formula; symmetry; system; theory; d(As–O) to the closest O atom [angstrom]; bond-stretching force constant k between As and its nearest O neighbor [eV/Å²]; distance between As and its 2nd closest neighboring O atom [angstrom]; As–O stretching force constant for the 2nd nearest O atom [eV/Å²]; interatomic distance r(As–O) to the 3rd closest O atom [angstrom]; As–O stretching force constant for the 3rd nearest O atom [eV/Å²]
monoclinic hafnium(IV) oxide; P21/c; As_i center, q = +3; PBEsol; 1.76; 20.4; 1.80; 15.5; 1.82; 13.1